First-principles data

perovskite SrTiO3 with 1 La for Sr and 1 Ga for Ti in 8 formula units, one quasi-random cell, stress-free, space group P1, pseudocubic axes a ≤ b ≤ c / r²SCAN+rVV10 (remark: not checked against measurements; its symmetry isn't settled) / a-axis length: 3.886 Å / lattice parameter b: 3.896 Å / c: 3.900 Å / cell volume per formula unit: 59.04 Å^3 / average bond angle at the anions bridging octahedra: 170.6 deg / max(abs(α − 90°), abs(β − 90°), abs(γ − 90°)): 0.2 deg
the gas-phase dissociation GeCl2(PMe3)⁺ → GeCl(PMe3) + Cl⁺ / ωB97M-V//ωB97X-D3(BJ) (remark: not checked against measurements) / reaction energy for dissociation at 0 K: 9.20 eV